First-principles data

crystal & space group & case & theory & remark & result \\
\hline
wurtzite BeO & P63mc & vacancy of O, net spin 0 μB at charge +2 and 1 μB at charge +1 & DD-r2SCAN & - & mass-weighted structural difference ΔQ = (Σ mi ΔR_i²)^½ between charge states +2 and +1 1.80 amu^½ Å; maximum atomic displacement between charge states +2 and +1 0.37 angstrom \\
wurtzite gallium mononitride & - & P_N-F_i complex, net magnetization 0 μB (q = +1), 1 μB (q = 0) & DD-r2SCAN & one charge is never the lowest (negative U) & mass-weighted structural difference ΔQ = (Σ mi ΔR_i²)^½ between charge states +1 and 0 6.02 amu^½ Å; maximum atomic displacement between charge states +1 and 0 0.83 angstrom \\
monoclinic HfO2 & P21/c & Ca on Hf's site next to a vacancy of O, on the O site with 3 Hf neighbours at a mean 2.08 Å, net spin 1 μB at charge +1 and 0 μB at charge 0 & r2SCAN & one charge is never the lowest (negative U); one charge would lose its carrier to a band & mass-weighted structural difference ΔQ = (Σ mi ΔR_i²)^½ between charge states +1 and 0 2.48 amu^½ Å; maximum atomic displacement between charge states +1 and 0 0.20 angstrom \\
indium gallium zinc oxide & P2/m & Hf_In-W_In complex, ordered cations, on the In site with 6 O neighbours (mean 2.19 Å) and the In site with 6 O neighbours (mean 2.19 Å), spin 1 μB at q = +3 and 2 μB at q = +2, metastable configuration at q = +2 & DD-r2SCAN & the pair isn't bound at some charges & mass-weighted structural difference ΔQ = (Σ mi ΔR_i²)^½ between charge states +3 and +2 1.98 amu^½ Å; maximum atomic displacement between charge states +3 and +2 0.13 angstrom \\